First-principles data

Crystal	Symmetry	System	Functional	Remark	a$_{iso}$(²⁷Al) [MHz]	²⁷Al dipolar hyperfine coupling b (A$_∥$ = a$_{iso}$ + 2b) [MHz]
wurtzite AlN	P63mc	Ca on Al's site next to a vacancy of N, charge -1, spin 1/2, about C1 symmetry, nucleus: Al with 3 N at 1.88 to 1.94 Å, 3.17 Å from the atom with the most spin	DD-PBE0 on HSE06 geometries	the isotropic part lacks core polarization	118	11.4
α-Al2O3	R-3c	interstitial Ta, charge 0, spin 1/2, about C1 symmetry, nucleus: Al with 5 O at 1.78 to 2.06 Å, 2.31 Å from the atom with the most spin	PBEsol on HSE06 geometries	the isotropic part lacks core polarization	-19.2	0.84